Simulation summary

Q: What does PBEsol give for randomly placed Zr atoms on Al sites in NiAl (Pm-3m) (6.1 per 100 lattice sites, or 12% of the Al sites)?
A: The typical Zr–Zr NN distance is 3.65 Å, the typical nearest-neighbor distance from Zr to Al is 2.90 Å, the typical nearest-neighbor distance from Zr to Ni is 2.56 Å, the typical Al–Al NN distance is 2.84 Å, the typical nearest-neighbor distance from Al to Ni is 2.46 Å and the typical Ni–Ni NN distance is 2.81 Å.

Q: What does PBEsol give for zirconium atoms randomly occupying aluminum lattice sites in Al (Fm-3m) (N$_{defects}$/N$_{sites}$ = 5.8/100)?
A: The typical Zr–Zr NN distance is 3.58 Å, the typical nearest-neighbor distance from Zr to Al is 2.83 Å and the typical Al–Al NN distance is 2.81 Å.